indium gallium zinc oxide (InGaZnO₄) in R3m, rhombohedral, ε_biax = +2% in the (0001) plane | r2SCAN | perpendicular strain ε⊥ along the (0001) normal -1.915 %
Sn₂Au₂Ca in I4/mmm, tetragonal | PET-OMat-S (machine-learned potential) | enthalpy of formation -0.42 eV per atom
ScCa₂Se₃ in Immm, orthorhombic, using the Ca₂LaSe₃ cell parameters | r2SCAN | ⟨dNN⟩ 2.946 Å | mean bond length between the Sc site and its 6 nearest neighbours 2.928 Å
Al₅TiY₄ in P4/mmm, tetragonal | PBEsol+SOC | density of states within about 0.2 eV of the Fermi energy 0.507 states/eV per atom | maximum atom-resolved spin moment 0.594 μ_B | max. abs. orbital moment on a single atom 0.005 μ_B
Heusler InCo₂Fe in Fm3̄m, cubic | PBEsol | enthalpy of formation 0.07 eV per atom
WNb₅ in C2/m, monoclinic | HSE12s | density of states within about 0.4 eV of the Fermi energy 1.055 states/eV per atom
LaRh2B2O in I4/mmm | HSE06 (remark: without LO-TO splitting) | highest-frequency Γ mode without LO–TO splitting 636 cm⁻¹
GaGeSb in R3̄m, rhombohedral | r2SCAN | a 4.222 Å | c-axis lattice parameter 31.40 Å | D_calc 5.428 g cm⁻³ | ⟨dNN⟩ 2.541 Å
BaCa2Sb2 in P-3m1 | HSE06 | enthalpy of formation -1.21 eV per atom
Ti4IrCu3 in P4mm | PBEsol | atomic volume 14.1 Å³ per atom
Pt₅Pr in P6/mmm, hexagonal | PBEsol+SOC | calculated E_gap 0.00 eV
calcium trisulfide (CaS₃) in P4̄2₁m, tetragonal | r2SCAN | hole eff. mass (directional harmonic avg.) 1.373 m0 | maximum zone-centre vibrational frequency of the computational cell 467.4 cm⁻¹